First-principles data

Compound  Case  Theory  Remark  Result
clean Mo(110)  surface Mo atom (bonded to 10 Mo, and to Si of the adsorbate; level with the adsorbate-free surface's top heavy atom) beside reacted SiF4 (split into F3Si (on Mo) and F (on Mo)), θ = 0.89 nm⁻²  PBEsol ΔSCF on r2SCAN+rVV10 geometries  its lab check passed, but had no case like this; other products may be lower  core-level Mo 3d5/2 binding energy (from the Fermi level, calibrated to one measured line) 227.49 eV; core-level Mo 3d5/2 binding-energy shift (relative to the substrate's own line) -0.41 eV
wz-GaN with a cation-site Sc concentration of 20.8%  σ = 0, Ga38Sc10N48 SQS (one configuration), homogeneous P reversal, wurtzite → h-BN-like → inverted wurtzite  r2SCAN meta-GGA  -  spontaneous polarization (half the charge switched along c) 123.5 μC/cm²